{"formula": "cristobalite-like germanium diselenide", "sg": "I-42d, No. 122", "case": "O interstitial (O_i)", "xc": "HSE06", "dNN(O–Ge) at q = +2 [angstrom]": 1.79, "dNN(O–Ge) at q = -2 [angstrom]": 1.82}
{"formula": "α-GeSe", "sg": "Pnma", "case": "O on Se's site", "xc": "HSE06", "dNN(O–Ge) at q = 0 [angstrom]": 1.96, "O dopant offset from the lattice site at q = 0 [angstrom]": 0.63, "dNN(O–Ge) at q = -2 [angstrom]": 1.81, "O dopant offset from the lattice site at q = -2 [angstrom]": 0.89}